Calculated properties

We ran GGA-PBEsol on polar orthorhombic (Pca21) ZrO2 with Sb on 6.25% of the cation sites and compensating vacancies on 1.56% of the O sites (stress-free, one quasi-random Zr30Sb2O63 cell, single domain, axis 1 the long one and 3 along the polarization as counted from fluorite) (remark: not checked against measurements) and found that its piezo coefficient d33 is -2.1 pm/V, its piezo coefficient d31 is -2.5 pm/V, its piezo coefficient d32 is -3.1 pm/V, its piezo coefficient d15 is -3.6 pm/V, its piezo coefficient d24 is 9.4 pm/V and its effective thin-film piezoelectric constant d33,f, clamped in plane, along c is -3.95 pm/V.
We ran RPBE//rev-vdW-DF2 on the elementary step AlHCl2* → AlHCl* + Cl* at the Al/Co-terminated (110) surface of CoAl (remark: this method puts whole depositions too far uphill) and found that its energy change of the surface reaction, each species adsorbed on its own is -0.17 eV.
We ran r²SCAN+rVV10 with HSE06 band edges on an Ag dopant on a Ge site (AgGe) in alpha-germanium monotelluride (in the growth that favours it most, with chemical potentials relative to the elements of -0.12 eV for Ag and -0.06 eV for Ge) (remark: the defect may not keep this charge in a larger cell; not checked against measurements) and found that its formation energy at the VBM for charge state -3 is 2.15 eV.
We ran r²SCAN+rVV10 + transition-state theory with a kT/h prefactor on an O vacancy near the interface of amorphous Al2O3 on amorphous InGaZn4O7 (0.2 Å into the amorphous Al2O3 from interface 1, total charge 0, reaction: the O vacancy + H2 → 2 H on its cations) (remark: one path at one site in one model; not checked against measurements) and found that its common logarithm of the forward rate coefficient in s⁻¹, with zero-point correction, at 125 °C is 5.8, its common logarithm of the forward rate coefficient in s⁻¹, with zero-point correction, at 400 °C is 8.9, its common logarithm of the zero-point-corrected back-reaction rate in s⁻¹ at 125 °C is -4.5 and its common logarithm of the zero-point-corrected back-reaction rate in s⁻¹ at 400 °C is 2.9.
We ran r²SCAN on Cu at the Ru(0001)/TiN(111) coincidence interface with N-terminated TiN (substituting on the most compressed Ru site, one solute atom per 1.01 nm², matched at 16:13 surface cells, rotated by 13.9°, TiN strained by 0.3% and 0.3%) (remark: not checked against measurements; an idealized interface, with no sites tried inside the TiN) and found that its segregation energy ΔE_seg from a bulk Ru substitutional site (negative if bound) is -0.59 eV.
When cleavage of the AlH–Br bond in gas-phase AlHBr is calculated with ωB97M-V//ωB97X-D3(BJ) (remark: not checked against measurements), the energy required to break the bond at T = 0 K is 2.77 eV.
We ran r²SCAN+rVV10 on one He atom in amorphous InGaZnO4 (at one cell's bottleneck, in a ring of 1 Ga, 1 In, 2 Zn and 4 O atoms, centred 1.58 Å from the nearest atom of the undisturbed glass, closest contact He to Zn 1.85 Å, at the transition state) (remark: a learned potential made the glass) and found that its largest harmonic wavenumber of the guest species with the host immobilized is 870 1/cm and its 2nd highest harmonic frequency of the guest (host atoms fixed) is 400 1/cm.
When the aqueous conversion of [SnCl(OH)(H2O)2] (seesaw, singlet) to [SnCl(OH)(H2O)] (trigonal pyramidal, singlet) (balanced by liquid water) is calculated with ωB97M-V/SMD//B3LYP-D4 with no outer waters (remark: not checked against measurements), the standard free energy change ΔG° at 25 °C is -5.8 kJ/mol.
We ran r²SCAN on W on Zr's site in monoclinic ZrO2 (space group P21/c) (in its lowest form at each charge) (remark: not checked against measurements) and found that its (+1/0) CTL above the VBM is 2.88 eV, its pressure coefficient of the energy separation from the VBM up to the (+1/0) level is 13 meV/GPa and its ∂(E_CBM − ε(+1/0))/∂P is -12 meV/GPa.
We ran HSE on a Fe interstitial defect (Fe_i) in alpha-quartz silicon dioxide (space group P3221) (charge +2, spin 2, about C1 symmetry, nucleus: Fe with 5 O at 2.00 to 2.31 Å, part of the defect and with the most spin) and found that its ∫(ρ↑ − ρ↓) dV over the atom's Voronoi cell is 3.742 electrons, its s-orbital spin population in the atom's PAW sphere is 0.026 electrons, its atomic p spin population ρ_p (PAW sphere) is 0.016 electrons and its d-orbital spin population in the atom's PAW sphere is 3.646 electrons.
We ran CCSD(T)//ωB97X-D3(BJ) on F⁻ production by DEA to gas-phase RuOF3 with RuOF2 as the neutral fragment (remark: not checked against measurements; some of this molecule's thresholds have a large triples correction) and found that its thermochemical threshold E_th(0 K) is -0.46 eV.
When the reaction Al(N(CH3)2)2(Me-amd)* → Al(N(CH3)2)2* + Me-amd* on Al/Ni-terminated NiAl(110) (Me-amd: N,N'-dimethylacetamidinate) is calculated with rev-vdW-DF2 (remark: this method missed its lab check; the saddle is mainly another motion than the bond's breaking), the E_TS − E_IS, with the adsorbed reactant as initial state is 0.55 eV and the energy of the activated complex relative to the reactant in the gas phase is -1.76 eV.
When the Al–O complex (Al_Si–O_i) in diamond cubic silicon (charge 0, spin 1/2, about Cs symmetry, nucleus: Si with 4 Si at 2.35 to 2.36 Å, 5.74 Å from the atom with the most spin) is calculated with PBEsol on HSE06 geometries (remark: this charge is never the stable one; probably depends on the cell's size; sensitive to the k-mesh; the isotropic part lacks core polarization), the isotropic hyperfine constant a(²⁹Si) is -6.06 MHz and the ²⁹Si dipolar hyperfine coupling T (A∥ = a_iso + 2T) is -1.40 MHz.
We ran r²SCAN+rVV10 on the reaction [C2H6N]* + AlMe2(OiPr) → Me* + [C2H6N]AlMe(OiPr) (AlMe2(OiPr) = isopropoxodimethylaluminium) at a full inhibitor layer of bis(dimethylamino)dimethylsilane (bound by SiMe2(NMe2)2 → SiC4H12N* + C2H6N*; 1.3 per nm²) on bare W(110) (1.48 nm² cell) (remark: not checked against measurements; the separated products may be too high) and found that its ΔE_r for non-interacting reactants going to non-interacting products is 0.69 eV.
We ran transition-state theory on optB88-vdW//r²SCAN+rVV10 (no better than guessing on published processes) on the initial uptake of bis(acetylacetonato)dioxomolybdenum after the inhibitor acetylacetone (enol) (100 Pa; a layer with a one-molecule gap in each cell wherever it stays) on bare Mo(110) versus amorphous Si3N4 with 4.3 NH2 and 4.3 NH per nm² (precursor at 10 Pa) (remark: r2SCAN+rVV10 missed its lab check on sticking probabilities; first steps on ideal surfaces, not a film's selectivity; one patch of a glass that a learned potential made; the limits are for a further step that takes 1 s or no time; the slab has a lower form; this approach missed its lab check on selectivity; uptake on Mo(110) may be too high; uptake on Si3N4 may be too low) and found that its lower bound on the orders of magnitude by which uptake is faster on Mo(110) than on Si3N4 at 150 °C is 0.0 and its upper end of the range of log10(rate on Mo(110) / rate on Si3N4) for uptake at 150 °C is 15.6.
When isopropoxodimethylaluminium adsorbed on a full inhibitor layer of acetylacetone (enol) (bound by Hacac → C5H7O2* + ½ H2; 2.5 per nm²), less one molecule per cell, on clean Ru(0001) (1.57 nm² cell, gas at 10 Pa) is calculated with transition-state theory on rev-vdW-DF2//r²SCAN+rVV10 (remark: not checked against measurements; with estimated vibrations), the log10 of the equilibrium site occupancy (fraction of sites) by the intact molecule at 250 °C, neglecting reactions is -1.9.